Crystal	Functional	N 1s core-level shift [eV]	ΔE<sub>B</sub>(Si 2p) of the left atom [eV]
H–Si(NH)–O–Si–CN surface dimer (ε = +0.5%)	VASP (PBE, initial state)	-0.31	0.11